Compound & Symmetry & Theory & Remark & Net magnetic moment [μB per atom] \\
\hline
Al₃CO₂ & P3 & r²SCAN+rVV10 & the magnetic order is undecided & 0.0 \\
HfHO & P-4m2 & r²SCAN+rVV10 & - & 0.0 \\
Sr₂ON₂ & I4₁/amd & r²SCAN & - & 0.0 \\
Cu4Bi2O & P21/m & r²SCAN+rVV10 & - & 0.0 \\
MnNiAs & P6₃mc & r²SCAN & - & 1.4 \\
SrHf₂O₅ & Fddd & r²SCAN & - & 0.0 \\
ScZrN & I-4m2 & r²SCAN & - & 0.0 \\
Ni₃SnO₅ & P3̄1m & r²SCAN+U+rVV10 & - & 0.0 \\
FeGa₃O₆ & R3m & r²SCAN+rVV10 & - & 0.0 \\
ZnZrO₃ & R3m & r²SCAN & - & 0.0 \\
Y3FeO6 & Cmc21 & r²SCAN+U & - & 0.5 \\
Y2NiSiO6 & P21 & HSE06 & - & 0.0 \\
Cs₃MgInSn₃ & Pnma & r²SCAN & - & 0.0 \\
Cu2PtRuO5 & P2/m & r²SCAN & - & 0.0 \\
In₂S₃ & P3̄m1 & r²SCAN+rVV10 & - & 0.0 \\
Zr₃Cu₅ & Cmce & r²SCAN & the magnetic order is undecided & 0.0 \\